{"formula": "AlZn", "sg": "Fd3̄m, #227", "xc": "DFT-LDA", "⟨vF⟩ [10⁵ m/s]": 13.59}
{"formula": "AuCu3-type In₃Y", "sg": "Pm3̄m, #221", "case": "ε_biax = -4.5% in the (001) plane", "xc": "WC", "remark": "doubtful", "⟨vF⟩ [10⁵ m/s]": 6.451}
{"formula": "Ti", "sg": "P6/mmm, #191", "case": "P = 12 GPa", "xc": "DFT (PBE)", "⟨vF⟩ [10⁵ m/s]": 2.639}
{"formula": "TiTaAg2", "sg": "P-6m2", "xc": "DFT (r2SCAN)", "remark": "doubtful", "⟨vF⟩ [10⁵ m/s]": 2.991}
{"formula": "4H-Ag", "case": "initial symmetry P63/mmc", "xc": "DFT-LDA", "remark": "doubtful", "⟨vF⟩ [10⁵ m/s]": 13.51}
{"formula": "L12 Al₃Lu", "xc": "DFT (r2SCAN)", "remark": "doubtful", "⟨vF⟩ [10⁵ m/s]": 8.664}
{"formula": "tetragonal TiH₂", "case": "P = 6 GPa", "xc": "DFT-LDA", "remark": "doubtful", "⟨vF⟩ [10⁵ m/s]": 2.805}
{"formula": "AgLi", "sg": "Pm3̄m, #221", "case": "in the unit cell of ScAg", "xc": "PBE+SOC", "remark": "doubtful", "⟨vF⟩ [10⁵ m/s]": 9.003}
{"formula": "NbW", "sg": "Pm3̄m, #221", "xc": "DFT-LDA", "remark": "doubtful", "⟨vF⟩ [10⁵ m/s]": 8.837}
{"formula": "ε-ZrH₂", "sg": "I4/mmm, #139", "xc": "LAK", "remark": "doubtful", "⟨vF⟩ [10⁵ m/s]": 4.082}
{"formula": "L1₂-ordered AgPt₃", "xc": "DFT (r2SCAN)", "⟨vF⟩ [10⁵ m/s]": 4.386, "intraband plasma frequency ωp (isotropic average) [eV]": 6.532, "ρ × λ (directional average) [10⁻¹⁶ Ω m²]": 7.010}
{"formula": "B2 CoAl", "sg": "Pm-3m", "xc": "optB86b-vdW", "remark": "doubtful", "⟨vF⟩ [10⁵ m/s]": 2.896}